## 3R-MoSSe, -1.5% (0001) biaxial strain
GFN1-xTB (tight binding) results
remark: doubtful: it relaxed to a cell whose proportions differ from the given one's by over 8%
energy relative to the unstrained cell: 4.592 meV/atom
mean in-plane stress, positive in tension: -2.645 GPa

## γ-TaNO, -2.4% (001) biaxial strain, out-of-plane dimension fixed
AM05 results
energy relative to the unstrained cell: 28.45 meV/atom
mean in-plane stress, positive in tension: -14.65 GPa

## dolomite MgCaC₂O₆ in R3̄, ε_[0001] = +1%, uniaxial
PBEsol results
energy relative to the unstrained cell: 0.174 meV/atom
uniaxial stress, positive in tension: 0.829 GPa

## As₂SSe₂ in R3̄m, -1.5% (0001) biaxial strain
SevenNet-l3i5+D3(BJ) (machine-learned potential) results
energy relative to the unstrained cell: 2.628 meV/atom
mean in-plane stress, positive in tension: -1.384 GPa

## Ag5BrI4 in I4/mmm, +1% biaxial strain in the (110) plane
GFN1-xTB (tight binding) results
energy relative to the unstrained cell: 1.739 meV/atom
mean in-plane stress, positive in tension: 0.965 GPa

## Cd₂SSe in I4₁/amd, +1.5% (001) biaxial strain
TM results
energy relative to the unstrained cell: 3.733 meV/atom
mean in-plane stress, positive in tension: 2.046 GPa

## BaSrAl2Ga2O8 in P-3, +1% biaxial strain in the (0001) plane
PET-MAD-S 1.6 (machine-learned potential) results
energy relative to the unstrained cell: 2.051 meV/atom
mean in-plane stress, positive in tension: 2.329 GPa

## Ga₂InAlS₄Se₂ in P1, ε_[010] = +1.6%, uniaxial
MACE-MPA-0 (machine-learned potential) results
energy relative to the unstrained cell: 0.783 meV/atom
uniaxial stress, positive in tension: 0.626 GPa